Crystal, Symmetry, Method, Absorption cross section per unit volume of a small sphere in water from 400 to 700 nm [μm²/μm³], Absorption cross section per unit volume of a small sphere in water from 700 to 1350 nm [μm²/μm³]
GeP2Zr6, "P-62m, #189", r2SCAN, 18, 3.1
NiPd2Pt, "P4/mmm, #123", r2SCAN, 15, 2.6
Sr6Au5As, Immm, r2SCAN, 29, 10
As3NiZr5, "P6_3/mcm, #193", r2SCAN, 15, 5.3
Y2Ir3AuGe4, P-4m2, r2SCAN, 22, 5.8
Ag7Au2Pt2, "C2/m, #12", r2SCAN, 22, 4.7
Ni2AuSe3, P-3m1, r2SCAN, 17, 3.8
CLa3Sb, "P6_3/mmc, #194", r2SCAN+rVV10, 12, 8.3
AgB2Rh5Sc2, "P4/mbm, #127", r2SCAN, 14, 4.0
Ba2PPd6Sn, "R-3m, #166", r2SCAN, 20, 7.1
Mg3Pd3In2, Immm, r2SCAN, 19, 3.1
AgS4Ta2, "P3m1, #156", r2SCAN+rVV10, 5.9, 3.0
BSc3Sn, "Pm-3m, #221", r2SCAN, 12, 3.8
Sr2MgAg7, P-4m2, r2SCAN, 39, 3.7
DyRhSn, "P-62m, #189", r2SCAN, 12, 5.9
BaPdRhSb2, "P4/nmm, #129", r2SCAN, 25, 7.4